According to rev-vdW-DF2, Si(OEt)4 adsorbed on Mo(110), with half a layer of O in threefold hollows (2×1) (coverage 0.89 per nm², reacted: split into SiC6H15O3 (on Mo and O) and C2H5O (on Mo), 1 Si-O bond opened) (remark: not checked against measurements; other products may be lower) has a reactive adsorption energy from the gas (negative if exothermic) of -2.35 eV.

According to rev-vdW-DF2//r2SCAN+rVV10, Si2H6 adsorbed on bare Si(100), with buckled dimers (p(2×2)) (coverage 0.85 per nm², reacted: split into 2 × SiH3 (on Si), 1 Si-Si bond opened) (remark: the same calculation in r2SCAN+rVV10 missed its lab check; other products may be lower) has a reactive adsorption energy from the gas (negative if exothermic) of -2.38 eV.